Simulation summary

Task: estimate the DFT-PBEsol result for Sn5Se4Te (Immm).
Answer: G_VRH 27.65 GPa, Young's modulus (Voigt–Reuss–Hill average) 70.77 GPa, Poisson's ratio (Voigt–Reuss–Hill average) 0.280, polycrystalline longitudinal elastic wave velocity vl 3.781 km s⁻¹, polycrystalline shear wave velocity 2.091 km s⁻¹ and Debye temperature from elastic constants 230.6 K

Task: estimate the rev-vdW-DF2 result for Sc3RuPt2 (P4/mmm, #123).
Answer: mean density of states in a window of roughly ±0.4 eV centred on EF 0.445 states/eV per atom

Task: estimate the HISS result for Pt2RhAuZn2 (I4/mmm, #139) (remark: doubtful: it relaxed to a cell whose proportions differ from the given one's by over 8%).
Answer: cell volume per atom 14.6 Å3/atom

Task: estimate the DFT-PBEsol result for PdRhIn2 (P4/mmm, #123).
Answer: mean density of states in a window of roughly ±0.2 eV centred on EF 0.488 states/eV per atom, average vF 5.392 10⁵ m/s, G_VRH 38.11 GPa, Young's modulus (Voigt–Reuss–Hill average) 105.7 GPa, second-order elastic constant C11 184.0 GPa and second-order elastic constant C12 134.5 GPa

Task: estimate the rVV10 result for Sn3S2Se4 (P3m1).
Answer: conduction-band effective mass 0.29 m_0

Q: What does vdW-DF3-opt2 give for HfZrO4 (C2/m) (on the lattice of HfTiO4)?
A: The computed bandgap is 4.28 eV.

Q: What does r²SCAN+rVV10 give for MoSTe (C2/m, #12) (on the lattice of HfSTe)?
A: The lowest ω_opt(Γ) (< 0 if imaginary) is -197.1 cm-1.

Task: estimate the PBEsol+D3 result for Mg2Ge2P3Sb (C2, #5).
Answer: direction-averaged hole mass mh (harmonic mean) 0.206 m_0

Task: estimate the DFT-r2SCAN result for Mn4Fe2SiGe5 (Immm, #71).
Answer: net spin moment 1.02 μ_B/atom

Q: What does DFT-r2SCAN give for Ti2TaAl5 (I4/mmm, #139)?
A: The ΔEf is -0.38 eV/atom.

Task: estimate the HSE12 result for SrMgC4 (Cmmm, #65).
Answer: computed direct gap Eg,dir 4.174 eV

Task: estimate the r²SCAN0 result for RbAsCl3F (P1, #1).
Answer: computed bandgap 5.62 eV